HSE06-D3(BJ)//r2SCAN+rVV10 with a ωB97M-V cluster correction run on α-cristobalite SiO2(101) with a single-silanol surface concentration of 4.9 × 10¹⁴ cm⁻², reaction O-SiH2(SiH3)* + NH3 → O-SiH2(NH2)* + SiH4 (co-reactant's ligand exchange; following O-H* + Si3H8 → O-SiH2(SiH3)* + SiH4; the grafted Si is bonded to one O of the surface), 1.63 nm² surface cell (remark: r2SCAN+rVV10 missed its lab check on barriers; a higher saddle may lie on the way) finished: E(TS) − E(adsorbed reactants) = 1.64 eV, E_TS relative to the separated reactants = 0.89 eV, ΔE‡_rev (adsorbed products → TS) = 1.85 eV
HSE06-D3(BJ)//r2SCAN+rVV10 run on 2×1-reconstructed Si(001) with rebonded SB steps and no spectator adsorbates, reaction SiH2CH3* → SiH2* + CH3* (decomposition of an adsorbed fragment; the group's CH3 moves to a surface Si atom that is two bonds from its site, and its Si atom bonds to a surface Si atom that is bonded to its site) at two neighbouring rebonded atoms at a step's foot (Si-SiH2CH3 and Si-H), surface cell area 4.73 nm² (remark: r2SCAN+rVV10 missed its lab check on barriers; a bare dimer is flat rather than buckled in some state; its electronic state is in doubt; the steps were kept buckled, though a level form with spins is lower in some methods) finished: barrier height = 1.30 eV, ΔE‡_rev = 2.09 eV